compound, symmetry, functional, remark, result
CsGeF₃, "R3c, #161", r2SCAN, -, formation energy -2.64 eV per atom
Mo4VCo5, P4/mmm, MACE-MPA-0 (machine-learned potential), without LO-TO splitting, highest zone-center phonon frequency 254 cm⁻¹
La₆MoO₁₂, "R-3, #148", PBEsol, -, static dielectric constant 29.6
ZrPdGe₄, "P2/m, #10", PET-OMat-S (machine-learned potential), -, lowest optical phonon at the zone centre (negative if imaginary) -38.03 cm⁻¹